{"compound": "α-cristobalite SiO2(101) with a single-silanol density of 4.9 nm⁻²", "system": "band of the O-H stretch of OH bonded to Si (one mode per cell) at the reacting site before the step Hf-O-H* + HfCl4 → Hf-O-HfCl3* + HCl (earlier: HfCl4 binds at O-H and loses Cl as HCl, then H2O replaces the grafted group's Cl with OH, releasing HCl (three times)), cell area 1.6 nm²", "method": "DFT-PBEsol", "remark": "not checked against measurements", "per-cell infrared absorption intensity for light polarized normal to the surface [km/mol]": 6.7}